{"compound": "Ga2NAs", "space_group": "P3m1", "system": "(11-20) surface, 5.4 Å film", "method": "DFT-r2SCAN", "ionization energy [eV]": 5.25}
{"compound": "CsCl-type CsI", "system": "(110)-oriented surface, 12.7 Å film", "method": "PBE+D3(BJ)", "ionization energy [eV]": 4.93, "measured": "CsI (Pm-3m): ionisation energy = 6.4 eV (photoemission threshold)"}
{"compound": "Zn2SSe", "space_group": "R3m", "system": "(11-20) surface, 7.8 Å film", "method": "TPSS", "ionization energy [eV]": 5.90}
{"compound": "Sn2S3Se", "space_group": "Imm2", "system": "(110) surface, 5.2 Å film", "method": "PBE+D3(BJ)", "ionization energy [eV]": 5.67}
{"compound": "ScInS3", "space_group": "Cm", "system": "(010) surface, 3.8 Å film", "method": "DFT-PBE", "ionization energy [eV]": 6.39}
{"compound": "Al5PAs4", "space_group": "R3m", "system": "(11-20)-oriented surface, 8.0 Å film", "method": "PBE+D3", "ionization energy [eV]": 5.35}
{"compound": "stishovite (SiO2)", "space_group": "P42/mnm", "system": "(001)-oriented surface, 6.7 Å film", "method": "DFT-PBEsol", "ionization energy [eV]": 6.84, "measured": "SiO2 (amorphous): ionisation energy = 9.4 eV"}
{"compound": "rock-salt YbS", "system": "(001)-oriented surface, 8.5 Å film", "method": "HSEsol", "remark": "4f levels left out", "ionization energy [eV]": 5.60}
{"compound": "In2Ga2AlP5", "space_group": "R3m", "system": "(11-20)-oriented surface, 4.0 Å film", "method": "DFT-PBE", "ionization energy [eV]": 5.61}
{"compound": "TiSn3S7Se", "space_group": "Cm", "system": "sheet, 2 layers", "method": "PBE+D3(BJ)", "ionization energy [eV]": 6.41}
{"compound": "Sn4S5Se3", "space_group": "P3m1", "system": "2D form, 2 layers", "method": "PBE+D3(BJ)", "remark": "doubtful", "ionization energy [eV]": 6.01}
{"compound": "Al4P3As", "space_group": "R3m", "system": "(11-20)-oriented surface, 7.9 Å film", "method": "PBE+D3(BJ)", "ionization energy [eV]": 5.63}
{"compound": "HfZrO4", "space_group": "Pmmn", "system": "(100)-oriented surface, 5.3 Å film", "method": "DFT (LDA)", "ionization energy [eV]": 4.87}
{"compound": "TiO2(B)", "system": "(100)-oriented surface, 17.6 Å film", "method": "vdW-DF-cx", "ionization energy [eV]": 7.46, "measured": "TiO2 (anatase, I41/amd): ionisation energy = 7.3 eV (valence band maximum relative to vacuum)"}
{"compound": "gamma-CuBr", "space_group": "F-43m", "system": "(110)-oriented surface, 12.1 Å film", "method": "DFT-PBE", "ionization energy [eV]": 5.20}
{"compound": "Ga2AlP3", "space_group": "P3m1", "system": "(11-20)-oriented surface, 7.8 Å film", "method": "WC", "ionization energy [eV]": 5.37}
{"compound": "Mg3ZnO4", "space_group": "R-3m", "system": "(11-20) surface, 7.5 Å film", "method": "HSEsol", "ionization energy [eV]": 5.50}
{"compound": "Si2CGe", "space_group": "Pmn21", "system": "(100)-oriented surface, 6.7 Å film", "method": "DFT-PBE", "ionization energy [eV]": 4.96}
{"compound": "Ag2ClBr", "space_group": "R-3m", "system": "(11-20)-oriented surface, 4.1 Å film", "method": "DFT-PBE", "ionization energy [eV]": 6.55}
{"compound": "Zn4SSe3", "space_group": "R3m", "system": "(11-20) surface, 3.9 Å film", "method": "DFT-PBEsol", "ionization energy [eV]": 5.86}
{"compound": "InGaPAs", "space_group": "R3m", "system": "(11-20)-oriented surface, 4.1 Å film", "method": "DFT-PBE", "ionization energy [eV]": 5.33}
{"compound": "MoSeTe", "space_group": "P-3m1", "system": "2D form, 2 layers", "method": "DFT (LDA)", "ionization energy [eV]": 4.36}
{"compound": "NaBiS2", "space_group": "R-3m", "system": "(11-20) surface, 4.1 Å film", "method": "DFT-r2SCAN", "ionization energy [eV]": 5.07}
{"compound": "In3Ga2P4As", "space_group": "R3m", "system": "(11-20) surface, 6.2 Å film", "method": "DFT (LDA)", "ionization energy [eV]": 5.32}